Simulation summary

Crystal	Space group	System	Theory	Theoretical band gap [eV]
orthorhombic Al7Co4Rh	Pmmm, no. 47	-	DFT-PBEsol	0.00
tetragonal WSnO5	I4mm, no. 107	-	DFT-HSE06	3.65
rhombohedral Sn2Zn4SiGeO12	R3, no. 146	at 2.5 GPa	HSE06@PBE	3.40
cubic AgInO	F-43m, no. 216	on the lattice of NaAgO	RPBE	0.00